Sc5GaAl4 (space group P4/mmm) by r2SCAN -> unscreened Drude plasma energy 3.45 eV, minimum unscreened plasma energy over polarizations 3.09 eV, lowest plasmon frequency 14.49 eV, −ε1/ε2 at 633 nm 0.04, solar absorptance at zero transmittance 43 %, daylight transmission at 10 nm thickness 17 %